Calculated properties

crystal  case  theory  remark  NQCC C_Q for ¹⁷O [MHz]
amorphous InGaZnO4  O atom (bonded to 1 In, 1 Ga and 1 Zn; 3.10 Å from the defect) at an O vacancy (charge +2; the missing O was bonded to 2 In and 1 Zn; nearest metals In at 1.9 Å, In at 2.3 Å, Zn at 2.4 Å, Ga at 3.4 Å and Ga at 3.5 Å)  HSE06 on r2SCAN geometries  such values missed their lab check; a learned potential made the glass; includes a lasting rearrangement of the glass  5.65